Simulation summary

When the (11-20) facet of Cd2PCl (R3m) (film thickness 4.3 Å) is calculated with revPBE+D3, the IP is 5.4 eV.
We ran PW91 on a two-dimensional structure of WMoSeTe3 (C2/m) (2-layer-thick film) and found that its IP is 4.5 eV.